surface reaction BH3* → BH2* + H* over Rh(111) in the presence of 1.3 adsorbed acac groups per nm², 1.57 nm² cell, acac: acetylacetonate / harmonic transition-state theory on RPBE//rev-vdW-DF2 (remark: a bond is so stretched that an adsorbate may be little more than its pieces) / log10 of the backward rate constant in site⁻¹ s⁻¹ at 300 °C and unit coverages 10.8